Task: estimate the harmonic transition-state theory on r2SCAN+rVV10//rev-vdW-DF2 result for dissociation of adsorbed cyclo[CH$_{2}$CH$_{2}$CH$_{2}$CH$_{2}$CH$_{2}$] into cyclo[CH$_{2}$CH$_{2}$CH$_{2}$CH$_{2}$CH]* and H* on Si/Ti-terminated Ti$_{5}$Si$_{3}$(0001) (remark: the same calculation in rev-vdW-DF2 missed its lab check on barriers; run without spin, with rev-vdW-DF2's change with spin added; the program warned about an electronic state).
Answer: log10 of the forward rate constant in s⁻¹ (200 °C) 11.1, log10 of the forward rate constant in s⁻¹ (300 °C) 11.4, log10 of the forward rate constant in s⁻¹ (400 °C) 11.6, log10 of the backward rate constant in s⁻¹ (300 °C, per site at unit coverages) -6.9 and log10 of the reaction probability per collision from the gas (300 °C) -0.1

Task: estimate the harmonic transition-state theory on r2SCAN+rVV10//rev-vdW-DF2 result for the RuCl₄* → RuCl₃* + Cl* step on Al-terminated RuAl(100) at a CH₃CH(CH₂)CH₃ precoverage of 2.8 nm⁻² (1.07 nm² cell) (remark: the same calculation in rev-vdW-DF2 missed its lab check on clean surfaces' barriers; the layer rearranges into a higher form than its reference, and a lower one may exist; may be too fast, as any rise to the separated fragments isn't counted; may be bound too weakly, as this method favours another spin).
Answer: log10 of the forward rate constant in s⁻¹ (200 °C) 8.7, log10 of the forward rate constant in s⁻¹ (300 °C) 9.5 and log10 of the forward rate constant in s⁻¹ (400 °C) 10.0